Formula & Space group & Method & Result \\
\hline
Ba3V2O3S4 & P63 & r2SCAN & average linear thermal expansion coefficient at 1000 K 15.7 10⁻⁶/K \\
BeNaAs & P6₃/mmc & HSE06 & high-frequency dielectric constant ε∞ 7.07; refr. index 2.66; double refraction 0.398; normal-incidence reflectance below the band gap 0.205; αe 8.94 Å³ per formula unit \\